Calculated properties

Calculations on the point defect Bi_Y in cubic Y₂O₃ (Ia3̄) (charge +1, spin 1/2, on the Y site with 6 O at a mean 2.28 Å, about S6 symmetry, nucleus: Y with 6 O at 2.24 to 2.33 Å, 4.03 Å from the atom with the most spin, mean of 6 alike) with hybrid DFT (HSE06) (remark: this charge is never the stable one; the isotropic part lacks core polarization) yield a principal ⁸⁹Y hyperfine value (smallest in size) of -0.81 MHz, a principal ⁸⁹Y hyperfine value (middle in size) of -0.83 MHz and a principal ⁸⁹Y hyperfine value (largest in size) of -1.82 MHz.

With hybrid DFT (HSE06), we obtain for Y on La's site in hexagonal La2O3 (P-3m1) (charge +1, spin 1/2, about C1 symmetry, nucleus: Y with 7 O at 2.19 to 2.92 Å, part of the defect, 2.92 Å from the atom with the most spin) (remark: the isotropic part lacks core polarization) a principal ⁸⁹Y hyperfine value (smallest in size) of 4.91 MHz, a principal ⁸⁹Y hyperfine value (middle in size) of 5.64 MHz and a principal ⁸⁹Y hyperfine value (largest in size) of 6.10 MHz.